Computed values

According to DFT (r2SCAN), tungsten substituted on a Si site at the CSL interface between C54-type TiSi2(001) and Si-terminated 3C-SiC(111) (one solute atom per 0.59 nm², matched at 3:7 surface cells, rotated by 10.7°, SiC strained by 1.6% and 1%, with a the shortest axis and c the longest) (remark: not checked against measurements; an idealized interface, with no sites tried inside the SiC) has a surface segregation energy of a substitutional solute from bulk TiSi2 onto the TiSi2 fracture surface (< 0 when bound) of -1.94 eV. At the r2SCAN+rVV10 level, Al substituting for Si at the coincidence interface of C54 TiSi2(001) with two sheets of graphene (one solute atom per 0.59 nm², matched at 1:4 surface cells, rotated by 0.1°, graphene strained by -2.8% and -3.4%, with a the shortest axis and c the longest) (remark: not checked against measurements; an idealized interface, with no sites tried inside the graphene; the fracture surfaces are metastable) shows a surface segregation energy of a substitutional solute from bulk TiSi2 onto the TiSi2 fracture surface (< 0 when bound) of -0.51 eV.